| Formula | Symmetry | Case | Method | Result | observed |
|---|---|---|---|---|---|
| GaAlTe2 | Cm | - | r2SCAN+rVV10 | density 4.71 g/cm³; energy above competing phases -4 meV/atom; cohesive energy 3.39 eV/atom | - |
| Ag2ZnSnS4 (silver zinc tin sulfide) | I-42m | - | DD-r2SCANH with spin-orbit coupling | calculated band gap 1.54 eV | - |
| Ti7Ta5Pd16 | P4/mmm | - | DFT (r2SCAN) | density 11.10 g/cm³; energy above competing phases 22 meV/atom; cohesive energy 5.46 eV/atom; states at Fermi level 0.59 per eV per atom | - |
| MgCdS2 | P41212 | - | hybrid DFT (HSE06) | calculated least direct gap 3.35 eV; density 3.31 g/cm³ | - |
| Sr3Zn2Sn2 | Immm | - | DFT (r2SCAN) | energy of formation -0.60 eV per atom | - |
| NaCu2SbSe4 | I-42m | - | hybrid DFT (HSE06) | energy of formation -0.45 eV per atom | - |
| Ag2CdSiTeSe3 | Cm | - | r2SCANh | calculated least direct gap 1.30 eV; density 5.54 g/cm³; energy above competing phases 45 meV/atom | - |
| MnN (manganese mononitride) | P4/mmm | - | DFT (r2SCAN) | volume 9.4 Å³ per atom | - |
| β-V2O5 | P21/m | (100) surface | HSE06, with the vacuum from r2SCAN+rVV10 | ionisation energy by HSE06 9.73 eV; electron affinity by HSE06 6.84 eV | V2O5 (Pmmn): electron affinity 6.46 eV |
| VCoB3(151) | Cmcm | spin polarisation off | DFT (r2SCAN) | work function 4.78 eV | - |
| AlP (aluminum phosphide) | Pbam | - | r2SCAN+rVV10 | volume 20.8 Å³ per atom | - |
| Pd2RhTe2Se | Pnma | - | DFT (PBEsol) | bulk modulus 127 GPa | - |
| GaAl2BO6(011) | Pnma | - | DFT (r2SCAN) | surface energy 1.77 J/m² | - |
| alpha-aluminum arsenate | - | - | r2SCAN+rVV10 | shear modulus 27 GPa; Young's modulus 65 GPa | - |
| Ba3SrAg8Si4S16 | P222 | - | r2SCAN+rVV10 | energy of formation -1.06 eV per atom | - |
| Cs2AuSi | I-42m | - | DFT (r2SCAN) | net moment 0.00 μB per atom | - |